| Compound | Space group | Method | Magnetization M [μ_B/atom] |
|---|---|---|---|
| CsFeO2 | Fd-3m | r2SCAN+U | 0.00 |